Simulation summary

reduced-density amorphous InGaZnO4 (ρ = 4.75 g cm⁻³), hydroxyl's O at interstitial H (charge -1; with two electrons trapped on metals) | HSE06 ΔSCF on r²SCAN geometries (remark: a learned potential made the glass; without the cell's charged background, about 0.2 eV higher per unit of positive charge; some sites may ionize in a larger cell; some sites include a lasting rearrangement of the glass; most sites are probably less stable than at charge +1) | core-level O 1s binding-energy shift (relative to its element's mean in the defect-free film, mean over 32 sites): 1.07 eV | core-level O 1s binding-energy shift (relative to its element's mean in the defect-free film, lowest of 32 sites): -0.16 eV | core-level O 1s binding-energy shift (relative to its element's mean in the defect-free film, highest of 32 sites): 2.10 eV | core-level O 1s binding-energy shift (relative to its element's mean in the defect-free film, mean over the 4 sites where it's bonded to 2 In and 1 Zn): 1.27 eV | core-level O 1s binding-energy shift (relative to its element's mean in the defect-free film, mean over the 6 sites where it's bonded to 1 In and 1 Ga): 0.82 eV | core-level O 1s binding-energy shift (relative to its element's mean in the defect-free film, mean over the 5 sites where it's bonded to 1 In, 1 Ga and 1 Zn): 1.44 eV